crystal  case  method  smallest-magnitude principal value of the ¹⁴N hyperfine tensor [MHz]  intermediate-magnitude principal value of the ¹⁴N hyperfine tensor [MHz]  principal ¹⁴N hyperfine coupling constant of largest magnitude [MHz]  core polarisation term of the ¹⁴N isotropic HFCC [MHz]
beta-Si<sub>3</sub>N<sub>4</sub>  Vac<sub>Si</sub>, charge 0, spin 1, about Cs symmetry, nucleus: N with 3 Si at 1.77 Å, 3.14 Å from the atom with the most spin  HSE06 hybrid DFT  0.52  0.83  3.31  -0.87